Calculated properties

## Ba2UMnS6 (Fm-3m), uniaxially strained by +1% along [110]
DFT-PBEsol results
largest spin moment on one atom: 3.646 μB
energy relative to the unstrained cell: 0.530 meV/atom
uniaxial stress, positive in tension: 0.710 GPa